Calculated properties

Compound, Symmetry, System, Functional, Energy relative to the unstrained cell [meV/atom], "Mean in-plane stress, positive in tension [GPa]"
AlB2N2P, P3m1, "+1.5% (0001) biaxial strain, out-of-plane dimension fixed", DFT (r2SCAN), 6.297, 7.167
SiGe, P-6m2, "+3.6% biaxial strain in the (0001) plane, other dimensions held", DFT (LDA), 34.22, 6.803